Within DFT (PBEsol), NiCo2Sn2 in P3m1, No. 156 (remark: doubtful: it includes the strain energy of another functional's geometry) is found to have a formation energy per atom of 0.0 eV atom⁻¹. In2GaP2As in Cm was studied in AM05, where its formation energy per atom equals -0.2 eV atom⁻¹. ZrTaSi2 in Pmm2, No. 25 was studied in DFT (PBEsol) (remark: doubtful: it includes the strain energy of another functional's geometry), where its formation energy per atom equals -0.4 eV atom⁻¹. Within DFT (PBE), HfTi3Se5O3 in Pmm2, No. 25 (remark: doubtful: it includes the strain energy of another functional's geometry) is found to have a formation energy per atom of -1.7 eV atom⁻¹. Mg3ZnO4 in Cmmm was studied in DFT (PBE), where its formation energy per atom equals -2.3 eV atom⁻¹. K2CrAgBr6 in Fm-3m, No. 225 was studied in DFT (PBEsol), where its formation energy per atom equals -1.2 eV atom⁻¹. skutterudite LaOs4P12 was studied in AM05 (remark: doubtful: it includes the strain energy of another functional's geometry), where its formation energy per atom equals -0.7 eV atom⁻¹. Within DFT-LDA, HfVS4 in P-3m1, No. 164 (remark: doubtful: it includes the strain energy of another functional's geometry) is found to have a formation energy per atom of -1.4 eV atom⁻¹. Bi2FeAlO6 in P4/mmm was studied in r2SCAN meta-GGA (remark: doubtful: it includes the strain energy of another functional's geometry), where its formation energy per atom equals -1.7 eV atom⁻¹. Al2YSc3O9 in P3m1, No. 156 was studied in DFT (PBEsol), where its formation energy per atom equals -3.2 eV atom⁻¹. Within rVV10, PtTiMo2Te8 in Pmm2, No. 25 is found to have a formation energy per atom of -0.2 eV atom⁻¹. Within PBE+D3(BJ), MoSSe in P-6m2, No. 187 is found to have a formation energy per atom of -0.8 eV atom⁻¹. Within DFT-LDA, TaMoSe4 in P2/m, No. 10 is found to have a formation energy per atom of -0.6 eV atom⁻¹. Within r2SCAN meta-GGA, AgAs2 in Pnnm, No. 58 (remark: doubtful: it includes the strain energy of another functional's geometry) is found to have a formation energy per atom of 0.2 eV atom⁻¹. Within DFT (PBE), Hf3Ti2N5 in R-3m is found to have a formation energy per atom of -1.7 eV atom⁻¹. Be5Zn in P6/mmm, No. 191 was studied in r2SCAN meta-GGA (remark: doubtful: it includes the strain energy of another functional's geometry), where its formation energy per atom equals 0.1 eV atom⁻¹. Within PET-OMat-S+D3(BJ) (machine-learned potential), ordered W0.25Mo0.75S2 in Imm2, No. 44 is found to have a formation energy per atom of -1.0 eV atom⁻¹. hexagonal YPdAl in P-62m was studied in PET-OMat-S (machine-learned potential) (remark: doubtful: it relaxed to a cell whose proportions differ from the given one's by over 8%), where its formation energy per atom equals -0.9 eV atom⁻¹. YSc2N3 in P-3m1, No. 164 was studied in MS2 (remark: doubtful: it includes the strain energy of another functional's geometry), where its formation energy per atom equals -2.0 eV atom⁻¹. Within DFT-LDA, ordered In0.4Al0.6As in R3m, No. 160 is found to have a formation energy per atom of -0.3 eV atom⁻¹. LiV2O2F3 in Cc, No. 9 was studied in PBE+U, where its formation energy per atom equals -2.9 eV atom⁻¹. Within SevenNet-0 (machine-learned potential), MnFePd in P3m1, No. 156 (remark: not the ground state) is found to have a formation energy per atom of 0.0 eV atom⁻¹. Li2SnWO6 in R3, No. 146 was studied in DFT (PBE), where its formation energy per atom equals -2.0 eV atom⁻¹. Within TPSS, LuSr2VO6 in P4/mmm (remark: doubtful: it includes the strain energy of another functional's geometry) is found to have a formation energy per atom of -2.9 eV atom⁻¹.